Relaxed structures from a DFT study of these cases:
- a 2-atom Zn cluster on bare NiSi(010), in the setting Pnma, whose b is the shortest axis
- a single Zn adatom on bare NiSi(010), in the setting Pnma, whose b is the shortest axis
- a 3-atom Zn cluster on bare NiSi(010), in the setting Pnma, whose b is the shortest axis

They can include metastable forms and reference structures, such as a clean host or a free molecule. Learned potentials proposed many of the starting structures, and made any amorphous part.

A slab (Ni40Si40Zn), relaxed in r2SCAN+rVV10 with the first 32 atoms held:
81
Lattice="10.1792 0 0 0 11.0949 0 0 0 25.1" pbc="T T F"
Si 4.181 0.468 2
Si 9.271 0.468 2
Si 1.636 2.305 2
Si 6.726 2.305 2
Ni 5.048 3.819 2
Ni 10.138 3.819 2
Ni 2.504 4.502 2
Ni 7.593 4.502 2
Si 4.181 6.016 2
Si 9.271 6.016 2
Si 1.636 7.853 2
Si 6.726 7.853 2
Ni 5.048 9.367 2
Ni 10.138 9.367 2
Ni 2.504 10.049 2
Ni 7.593 10.049 2
Ni 2.586 1.046 3.674
Ni 7.676 1.046 3.674
Ni 0.041 1.728 3.674
Ni 5.131 1.728 3.674
Si 3.453 3.242 3.674
Si 8.543 3.242 3.674
Si 0.908 5.079 3.674
Si 5.998 5.079 3.674
Ni 2.586 6.593 3.674
Ni 7.676 6.593 3.674
Ni 0.041 7.276 3.674
Ni 5.131 7.276 3.674
Si 3.453 8.79 3.674
Si 8.543 8.79 3.674
Si 0.908 10.627 3.674
Si 5.998 10.627 3.674
Si 4.177 5.861 5.2
Si 9.273 5.857 5.21
Si 1.639 7.999 5.215
Si 6.725 8.011 5.205
Ni 2.465 4.422 5.331
Si 4.16 0.556 5.403
Si 9.253 0.572 5.435
Si 1.622 2.218 5.414
Si 6.709 2.204 5.43
Ni 5.029 3.735 5.367
Ni 10.118 3.729 5.384
Ni 7.563 4.4 5.359
Ni 5.015 9.466 5.364
Ni 10.113 9.461 5.367
Ni 2.484 10.131 5.362
Ni 7.571 10.142 5.393
Ni 7.672 6.601 6.648
Ni 5.13 7.258 6.636
Ni 2.594 6.609 6.674
Ni 0.049 7.243 6.668
Si 0.921 5.124 6.947
Si 5.968 5.145 6.926
Si 3.435 8.722 6.929
Si 8.523 8.702 6.916
Si 3.433 3.342 7.141
Ni 2.574 1.09 7.18
Ni 5.078 1.696 7.179
Si 8.57 3.302 7.177
Si 0.978 10.562 7.175
Si 5.95 10.582 7.194
Ni 7.603 1.105 7.285
Ni 0.012 1.679 7.253
Ni 7.562 4.909 8.526
Ni 10.111 8.966 8.504
Si 9.227 0.036 8.608
Ni 10.089 4.13 8.607
Ni 4.968 4.163 8.634
Ni 2.478 4.934 8.598
Si 4.291 6.398 8.589
Si 9.372 6.352 8.602
Si 1.68 7.408 8.635
Si 6.844 7.491 8.59
Ni 5.002 8.899 8.553
Ni 2.421 9.63 8.636
Ni 7.508 9.729 8.56
Si 6.662 2.745 8.695
Si 1.612 2.672 8.769
Si 4.134 11.067 8.811
Zn 3.882 2.198 9.611

A slab (Ni40Si40Zn), relaxed in RPBE with the first 32 atoms held:
81
Lattice="10.1792 0 0 0 11.0949 0 0 0 25.1" pbc="T T F"
Si 4.181 0.468 2
Si 9.271 0.468 2
Si 1.636 2.305 2
Si 6.726 2.305 2
Ni 5.048 3.819 2
Ni 10.138 3.819 2
Ni 2.504 4.502 2
Ni 7.593 4.502 2
Si 4.181 6.016 2
Si 9.271 6.016 2
Si 1.636 7.853 2
Si 6.726 7.853 2
Ni 5.048 9.367 2
Ni 10.138 9.367 2
Ni 2.504 10.049 2
Ni 7.593 10.049 2
Ni 2.586 1.046 3.674
Ni 7.676 1.046 3.674
Ni 0.041 1.728 3.674
Ni 5.131 1.728 3.674
Si 3.453 3.242 3.674
Si 8.543 3.242 3.674
Si 0.908 5.079 3.674
Si 5.998 5.079 3.674
Ni 2.586 6.593 3.674
Ni 7.676 6.593 3.674
Ni 0.041 7.276 3.674
Ni 5.131 7.276 3.674
Si 3.453 8.79 3.674
Si 8.543 8.79 3.674
Si 0.908 10.627 3.674
Si 5.998 10.627 3.674
Si 4.186 5.901 5.295
Si 9.284 5.904 5.308
Si 1.646 7.954 5.31
Si 6.741 7.972 5.3
Ni 5.023 3.726 5.434
Ni 2.468 4.415 5.406
Ni 7.565 4.405 5.417
Ni 5.019 9.468 5.428
Ni 10.108 9.455 5.415
Ni 2.478 10.135 5.43
Ni 7.564 10.152 5.45
Si 4.168 0.595 5.488
Si 9.264 0.606 5.523
Si 1.631 2.176 5.504
Si 6.722 2.168 5.52
Ni 10.114 3.723 5.454
Ni 7.694 6.61 6.838
Ni 5.152 7.256 6.816
Ni 2.614 6.61 6.859
Ni 0.067 7.247 6.86
Si 0.926 5.082 7.094
Si 5.989 5.096 7.067
Si 3.453 8.772 7.07
Si 8.534 8.765 7.067
Ni 2.572 1.067 7.333
Ni 5.092 1.689 7.334
Si 3.439 3.369 7.292
Si 8.56 3.354 7.306
Si 0.946 10.495 7.299
Si 5.965 10.526 7.327
Ni 7.62 1.098 7.436
Ni 0.013 1.675 7.41
Ni 10.084 4.129 8.831
Ni 2.473 4.947 8.85
Ni 7.556 4.943 8.795
Si 4.332 6.415 8.836
Ni 4.998 8.868 8.819
Ni 10.089 8.923 8.79
Ni 2.419 9.643 8.841
Ni 7.506 9.722 8.81
Si 9.255 0.053 8.851
Si 1.629 2.64 8.946
Si 6.699 2.719 8.916
Ni 4.981 4.167 8.855
Si 9.41 6.385 8.869
Si 1.727 7.396 8.894
Si 6.891 7.462 8.859
Si 4.162 0 8.989
Zn 3.892 2.217 9.982

A slab (Ni40Si40Zn2), relaxed in r2SCAN+rVV10 with the first 32 atoms held:
82
Lattice="10.1792 0 0 0 11.0949 0 0 0 25.1" pbc="T T F"
Si 4.181 0.468 2
Si 9.271 0.468 2
Si 1.636 2.305 2
Si 6.726 2.305 2
Ni 5.048 3.819 2
Ni 10.138 3.819 2
Ni 2.504 4.502 2
Ni 7.593 4.502 2
Si 4.181 6.016 2
Si 9.271 6.016 2
Si 1.636 7.853 2
Si 6.726 7.853 2
Ni 5.048 9.367 2
Ni 10.138 9.367 2
Ni 2.504 10.049 2
Ni 7.593 10.049 2
Ni 2.586 1.046 3.674
Ni 7.676 1.046 3.674
Ni 0.041 1.728 3.674
Ni 5.131 1.728 3.674
Si 3.453 3.242 3.674
Si 8.543 3.242 3.674
Si 0.908 5.079 3.674
Si 5.998 5.079 3.674
Ni 2.586 6.593 3.674
Ni 7.676 6.593 3.674
Ni 0.041 7.276 3.674
Ni 5.131 7.276 3.674
Si 3.453 8.79 3.674
Si 8.543 8.79 3.674
Si 0.908 10.627 3.674
Si 5.998 10.627 3.674
Si 9.27 5.839 5.2
Si 4.177 5.855 5.192
Si 1.63 8.019 5.198
Si 6.729 8.026 5.185
Ni 2.461 4.414 5.323
Ni 5.01 9.468 5.345
Si 4.163 0.563 5.412
Si 1.616 2.208 5.428
Si 6.708 2.21 5.42
Ni 5.029 3.732 5.376
Ni 10.107 3.711 5.409
Ni 7.558 4.388 5.378
Ni 10.107 9.48 5.369
Ni 2.482 10.143 5.377
Ni 7.581 10.147 5.37
Si 9.261 0.592 5.456
Ni 2.586 6.618 6.631
Ni 7.673 6.612 6.612
Ni 0.039 7.246 6.634
Ni 5.135 7.271 6.604
Si 0.913 5.133 6.929
Si 5.969 5.163 6.926
Si 3.443 8.72 6.924
Si 8.515 8.715 6.915
Si 3.473 3.363 7.148
Ni 2.572 1.103 7.209
Ni 7.627 1.085 7.218
Ni 5.109 1.691 7.164
Si 8.499 3.273 7.233
Si 5.981 10.545 7.154
Si 0.966 10.567 7.188
Ni 10.175 1.664 7.34
Ni 7.558 4.974 8.541
Ni 10.115 8.94 8.503
Ni 10.091 4.116 8.582
Ni 2.469 4.97 8.567
Si 9.404 6.351 8.58
Si 4.26 6.464 8.571
Si 1.691 7.411 8.606
Si 6.86 7.468 8.575
Ni 5.025 8.879 8.558
Ni 2.433 9.632 8.63
Ni 7.517 9.707 8.624
Si 9.239 0.004 8.707
Ni 4.957 4.257 8.658
Si 1.665 2.705 8.783
Si 4.153 11.065 8.781
Si 6.663 2.848 8.951
Zn 6.518 0.591 9.63
Zn 3.994 2.227 9.588

A slab (Ni40Si40Zn2), relaxed in RPBE with the first 32 atoms held:
82
Lattice="10.1792 0 0 0 11.0949 0 0 0 25.1" pbc="T T F"
Si 4.181 0.468 2
Si 9.271 0.468 2
Si 1.636 2.305 2
Si 6.726 2.305 2
Ni 5.048 3.819 2
Ni 10.138 3.819 2
Ni 2.504 4.502 2
Ni 7.593 4.502 2
Si 4.181 6.016 2
Si 9.271 6.016 2
Si 1.636 7.853 2
Si 6.726 7.853 2
Ni 5.048 9.367 2
Ni 10.138 9.367 2
Ni 2.504 10.049 2
Ni 7.593 10.049 2
Ni 2.586 1.046 3.674
Ni 7.676 1.046 3.674
Ni 0.041 1.728 3.674
Ni 5.131 1.728 3.674
Si 3.453 3.242 3.674
Si 8.543 3.242 3.674
Si 0.908 5.079 3.674
Si 5.998 5.079 3.674
Ni 2.586 6.593 3.674
Ni 7.676 6.593 3.674
Ni 0.041 7.276 3.674
Ni 5.131 7.276 3.674
Si 3.453 8.79 3.674
Si 8.543 8.79 3.674
Si 0.908 10.627 3.674
Si 5.998 10.627 3.674
Si 4.185 5.898 5.291
Si 9.285 5.882 5.295
Si 1.643 7.97 5.298
Si 6.74 7.987 5.282
Ni 5.021 3.723 5.447
Ni 2.461 4.411 5.399
Ni 7.561 4.389 5.437
Ni 5.015 9.475 5.419
Ni 10.106 9.472 5.42
Ni 2.477 10.148 5.445
Ni 7.574 10.157 5.435
Si 4.175 0.602 5.498
Si 9.273 0.625 5.542
Si 1.627 2.171 5.509
Si 6.719 2.171 5.503
Ni 10.101 3.702 5.475
Ni 2.608 6.615 6.835
Ni 7.696 6.616 6.797
Ni 0.062 7.244 6.827
Ni 5.156 7.273 6.798
Si 0.921 5.083 7.083
Si 5.989 5.118 7.062
Si 3.457 8.769 7.071
Si 8.534 8.768 7.061
Ni 2.568 1.083 7.344
Ni 5.115 1.7 7.328
Si 3.459 3.39 7.29
Si 0.938 10.504 7.308
Si 5.999 10.504 7.306
Ni 7.636 1.088 7.367
Si 8.506 3.325 7.356
Ni 10.177 1.662 7.492
Ni 10.081 4.119 8.82
Ni 2.466 4.97 8.83
Ni 7.549 4.993 8.8
Si 9.435 6.379 8.84
Si 4.298 6.475 8.826
Si 6.893 7.442 8.828
Ni 5.022 8.879 8.822
Ni 10.101 8.899 8.786
Ni 2.428 9.654 8.837
Si 4.164 0.024 8.94
Si 9.27 0.021 8.929
Ni 4.968 4.249 8.86
Si 1.739 7.407 8.872
Ni 7.533 9.688 8.865
Si 1.662 2.665 8.957
Si 6.682 2.795 9.092
Zn 6.561 0.557 10.016
Zn 3.954 2.266 9.964

A slab (Ni40Si40Zn3), relaxed in r2SCAN+rVV10 with the first 32 atoms held:
83
Lattice="10.1792 0 0 0 11.0949 0 0 0 25.1" pbc="T T F"
Si 4.181 0.468 2
Si 9.271 0.468 2
Si 1.636 2.305 2
Si 6.726 2.305 2
Ni 5.048 3.819 2
Ni 10.138 3.819 2
Ni 2.504 4.502 2
Ni 7.593 4.502 2
Si 4.181 6.016 2
Si 9.271 6.016 2
Si 1.636 7.853 2
Si 6.726 7.853 2
Ni 5.048 9.367 2
Ni 10.138 9.367 2
Ni 2.504 10.049 2
Ni 7.593 10.049 2
Ni 2.586 1.046 3.674
Ni 7.676 1.046 3.674
Ni 0.041 1.728 3.674
Ni 5.131 1.728 3.674
Si 3.453 3.242 3.674
Si 8.543 3.242 3.674
Si 0.908 5.079 3.674
Si 5.998 5.079 3.674
Ni 2.586 6.593 3.674
Ni 7.676 6.593 3.674
Ni 0.041 7.276 3.674
Ni 5.131 7.276 3.674
Si 3.453 8.79 3.674
Si 8.543 8.79 3.674
Si 0.908 10.627 3.674
Si 5.998 10.627 3.674
Si 4.171 0.282 5.187
Si 9.273 0.293 5.18
Si 1.637 2.493 5.179
Si 6.717 2.488 5.177
Ni 5.003 3.928 5.336
Ni 7.551 9.945 5.342
Ni 10.097 3.933 5.356
Ni 2.485 4.615 5.393
Ni 7.571 4.604 5.389
Si 9.259 6.117 5.423
Si 1.625 7.734 5.447
Si 6.701 7.753 5.418
Ni 5.016 9.255 5.404
Ni 10.124 9.267 5.38
Ni 2.466 9.924 5.385
Si 4.17 6.139 5.456
Ni 2.583 1.077 6.595
Ni 7.673 1.065 6.573
Ni 0.042 1.724 6.586
Ni 5.124 1.705 6.593
Si 3.443 3.183 6.922
Si 8.52 3.163 6.927
Si 0.879 10.716 6.917
Si 5.986 10.705 6.909
Si 0.902 4.999 7.182
Si 6.014 4.97 7.158
Ni 7.66 6.654 7.178
Ni 0.02 7.22 7.202
Si 3.431 8.825 7.238
Si 8.573 8.899 7.163
Ni 2.561 6.646 7.274
Ni 5.108 7.21 7.305
Si 6.809 1.869 8.546
Ni 5.013 3.324 8.549
Ni 2.473 10.54 8.52
Ni 7.567 10.581 8.536
Si 4.271 0.896 8.576
Si 9.38 0.923 8.564
Si 1.786 1.94 8.567
Ni 10.127 3.326 8.55
Ni 2.469 4.176 8.645
Ni 4.978 9.756 8.596
Ni 7.512 4.083 8.66
Ni 10.05 9.805 8.657
Si 6.763 8.398 8.796
Si 4.245 5.546 8.887
Si 9.242 5.47 8.905
Si 1.606 8.426 8.967
Zn 6.57 6.139 9.588
Zn 1.469 6.16 9.642
Zn 9.173 7.761 9.61

A slab (Ni40Si40Zn3), relaxed in RPBE with the first 32 atoms held:
83
Lattice="10.1792 0 0 0 11.0949 0 0 0 25.1" pbc="T T F"
Si 4.181 0.468 2
Si 9.271 0.468 2
Si 1.636 2.305 2
Si 6.726 2.305 2
Ni 5.048 3.819 2
Ni 10.138 3.819 2
Ni 2.504 4.502 2
Ni 7.593 4.502 2
Si 4.181 6.016 2
Si 9.271 6.016 2
Si 1.636 7.853 2
Si 6.726 7.853 2
Ni 5.048 9.367 2
Ni 10.138 9.367 2
Ni 2.504 10.049 2
Ni 7.593 10.049 2
Ni 2.586 1.046 3.674
Ni 7.676 1.046 3.674
Ni 0.041 1.728 3.674
Ni 5.131 1.728 3.674
Si 3.453 3.242 3.674
Si 8.543 3.242 3.674
Si 0.908 5.079 3.674
Si 5.998 5.079 3.674
Ni 2.586 6.593 3.674
Ni 7.676 6.593 3.674
Ni 0.041 7.276 3.674
Ni 5.131 7.276 3.674
Si 3.453 8.79 3.674
Si 8.543 8.79 3.674
Si 0.908 10.627 3.674
Si 5.998 10.627 3.674
Si 4.187 0.324 5.282
Si 9.284 0.332 5.277
Si 6.73 2.447 5.276
Si 1.648 2.457 5.273
Ni 5.006 3.934 5.41
Ni 10.1 3.942 5.425
Ni 2.466 9.924 5.441
Ni 7.554 9.937 5.414
Ni 2.478 4.63 5.461
Ni 7.565 4.617 5.459
Si 4.184 6.176 5.538
Si 9.272 6.161 5.513
Si 1.636 7.697 5.527
Si 6.714 7.713 5.501
Ni 5.011 9.244 5.469
Ni 10.116 9.253 5.45
Ni 2.603 1.079 6.776
Ni 7.695 1.063 6.768
Ni 0.062 1.725 6.775
Ni 5.146 1.704 6.788
Si 3.454 3.229 7.068
Si 8.534 3.212 7.068
Si 0.896 10.671 7.055
Si 5.997 10.656 7.056
Si 6.007 4.94 7.303
Si 0.916 4.963 7.326
Ni 7.663 6.647 7.334
Si 8.572 8.937 7.309
Ni 2.562 6.655 7.423
Ni 0.025 7.229 7.371
Ni 5.105 7.225 7.441
Si 3.425 8.883 7.357
Si 4.306 0.905 8.832
Si 9.406 0.942 8.816
Si 1.81 1.917 8.81
Si 6.842 1.861 8.795
Ni 5.013 3.317 8.804
Ni 10.125 3.327 8.803
Ni 4.971 9.75 8.817
Ni 2.461 10.564 8.781
Ni 7.562 10.577 8.796
Ni 7.524 4.092 8.875
Ni 2.475 4.162 8.877
Si 6.749 8.343 8.948
Ni 10.063 9.812 8.874
Si 9.258 5.532 9.051
Si 4.248 5.586 9.062
Si 1.621 8.382 9.119
Zn 1.506 6.135 10.018
Zn 6.547 6.104 9.98
Zn 9.137 7.814 9.982
